Calculations on monoclinic calcium gallium vanadium oxide (CaGa2VO6) (C2/c, #15) with r2SCAN+U yield a gap slope with pressure of 5.9 meV/GPa, a calculated gap slope with log volume of -0.58 eV, a calculated least direct gap slope with log volume of -0.58 eV, a log moment slope with log volume of 0.06 and a hydrostatic bulk modulus of 98.7 GPa.
Calculations on Rb3FeS3 (Cmce) with r2SCAN+rVV10 yield a gap slope with pressure of -7.7 meV/GPa, a calculated gap slope with log volume of 0.16 eV, a calculated least direct gap slope with log volume of 0.16 eV, a log moment slope with log volume of 0.13 and a hydrostatic bulk modulus of 20.9 GPa.
With r2SCAN+U, we obtain for cubic double perovskite WMnSr2O6 (Fm-3m, #225) a gap slope with pressure of -51.9 meV/GPa, a calculated gap slope with log volume of 7.41 eV, a calculated least direct gap slope with log volume of 7.41 eV, a log moment slope with log volume of 0.12 and a hydrostatic bulk modulus of 143 GPa.
With r2SCAN+U+rVV10, we obtain for trigonal manganese tin iodide (MnSn2I6) (P-31m, #162) a gap slope with pressure of -55.2 meV/GPa, a calculated gap slope with log volume of 0.83 eV, a calculated least direct gap slope with log volume of 0.83 eV, a log moment slope with log volume of 0.01 and a hydrostatic bulk modulus of 15.1 GPa.
Calculations on triclinic Be2(BO3)(OH)·H2O (P1, #1) with r2SCAN+rVV10 yield a gap slope with pressure of 59.5 meV/GPa, a calculated gap slope with log volume of -3.60 eV, a calculated least direct gap slope with log volume of -4.77 eV and a hydrostatic bulk modulus of 60.6 GPa.
Calculations on monoclinic zinc nickel oxide (Zn2Ni3O8) (C2/m, #12) with r2SCAN+U yield a gap slope with pressure of 7.6 meV/GPa, a calculated gap slope with log volume of -1.28 eV, a calculated least direct gap slope with log volume of -1.10 eV and a hydrostatic bulk modulus of 170 GPa.
Calculations on monoclinic C13H15O4P (P2_1, #4) with r2SCAN+rVV10 yield a gap slope with pressure of -84.0 meV/GPa, a calculated gap slope with log volume of 1.13 eV, a calculated least direct gap slope with log volume of 0.93 eV and a hydrostatic bulk modulus of 13.5 GPa.
With r2SCAN meta-GGA, we obtain for Na2YMoO4(PO4) (Ibca) a gap slope with pressure of 7.9 meV/GPa, a calculated gap slope with log volume of -0.50 eV, a calculated least direct gap slope with log volume of -0.50 eV and a hydrostatic bulk modulus of 63.4 GPa.